Calculated properties

Within HSE06, a three-N-backbonded Ga dangling bond plus NH₂ near the interface between Si₃N₄ and the polar faces of Al₀.₂₅Ga₀.₇₅N (depth 0.6 Å in Al₀.₂₅Ga₀.₇₅N from interface 1 between metal-polar (0001) Al₀.₂₅Ga₀.₇₅N and Si₃N₄) (remark: one site in one model; the defect moves or rebonds away from this site; the site was built around H, so may be tight; a lower structure may be missing; the passivant also bonds to other atoms; its depth differs with its charge; not checked against measurements) is found to have an E_b (positive = bound) vs. free NH₂ radical, E_F = E_CBM of Al₀.₂₅Ga₀.₇₅N of 3.28 eV.